Na₄CdU₃N₈ (R3̄m), nickel atom occupying a uranium lattice site (Ni_U), Δμ from equilibrium with the host's decomposition products; r²SCAN with HSE06 band edges; energy of formation for net charge +1 with the electron chemical potential at the VBM: 1.82 eV; energy of formation for net charge 0 with the electron chemical potential at the VBM: 2.61 eV; energy of formation for net charge -1 with the electron chemical potential at the VBM: 4.13 eV; energy of formation for net charge -3 with the electron chemical potential at the VBM: 7.42 eV; energy of formation for net charge -4 with the electron chemical potential at the VBM: 8.72 eV
ordered KTe₀.₅S₁.₅ (P2₁/c), p-type conduction; r²SCAN with spin–orbit coupling (remark: The holes are so heavy that they may hop rather than move in bands, which the calculation assumes); maximum PF/τ at 600 K: 4.1 ×10¹⁰ W/(m K² s); maximum PF/τ at 900 K: 4.6 ×10¹⁰ W/(m K² s)
TiPd2CuAu (P21/m), 197Au Mössbauer spectrum; DFT-r2SCAN; QS(Au): 0.72 mm/s; main component V_zz of the EFG tensor at Au: 6.32 ×10²¹ V/m²; asymmetry parameter η of the Au EFG tensor: 0.69
InGa₂N₃ (Cmc2₁), interstitial nitrogen (Nᵢ); r²SCAN with HSE06 band edges (remark: further charges may be stable); zero-phonon line (ZPL) for electron capture at q = +2: 1.68 eV; reorganization energy for electron capture by the q = +2 defect: 0.69 eV; mean energy of the phonons coupled to electron capture by a center of charge +2: 117 meV; classical CC-diagram barrier to nonradiative electron trapping by a defect of charge +2: 0.35 eV; photoluminescence peak energy for radiative recombination of a conduction-band electron with the defect in charge state +2: 0.99 eV; PL FWHM (300 K, electron capture, initial charge +2): 0.67 eV
RaYAuSe₃ (Cmcm); r²SCAN+rVV10; modulus of the gold nuclear quadrupole coupling e²Qq/h: 110 MHz; highest Au NQR frequency: 60.1 MHz
FePt₃ (P6₃/mmc); r²SCAN with spin–orbit coupling; anisotropy constant K: 1.67 MJ/m³; MAE: 0.61 meV per magnetic atom; anisotropy field B_a: 4.3 T; dimensionless magnetic hardness (κ): 1.48; upper limit of the energy product: 190 kJ/m³ [experimental value: FePt3 (chemically disordered, Fm-3m): magnetic anisotropy constant 0.006 MJ/m³ (film, uniaxial Ku, disordered by ion irradiation)]
LaScPt₂Si₂ (P3̄m1); DFT-r2SCAN; main component V_zz of the EFG tensor at Pt: 28.4 ×10²¹ V/m²; asymmetry parameter η of the Pt EFG tensor: 0.00
wurtzite GaSb; r²SCAN+rVV10; rms vibrational amplitude of gallium along a single axis at T = 0 K: 0.045 Å; rms vibrational amplitude of antimony along a single axis at T = 0 K: 0.039 Å
Zr₃Ir₂CuZnGa₂ (Amm2), Ir-193 Mossbauer data; DFT-r2SCAN; QS(Ir): 6.37 mm/s; main component V_zz of the EFG tensor at Ir: 41.2 ×10²¹ V/m²; asymmetry parameter η of the Ir EFG tensor: 0.11
AgCuIn2Te2Se2 (C2); r²SCAN+rVV10; rms displacement of Ag along the a axis at 298 K: 0.178 Å; rms vibrational amplitude of Ag in the b direction at 298 K: 0.167 Å; root-mean-square displacement of silver along the c axis at 298 K: 0.173 Å; rms displacement of Cu along the a axis at 298 K: 0.156 Å; rms vibrational amplitude of Cu in the b direction at 298 K: 0.149 Å; root-mean-square displacement of copper along the c axis at 298 K: 0.151 Å
C₆H₈N₄O₂ (P2₁/c); r²SCAN+rVV10 shifted to the HSE06 gap; refractive index at a wavelength of 589 nm: 2.18
LaPdAuAl₂ (P4/nmm); DFT-r2SCAN; modulus of the gold nuclear quadrupole coupling e²Qq/h: 119 MHz; highest Au NQR frequency: 59.4 MHz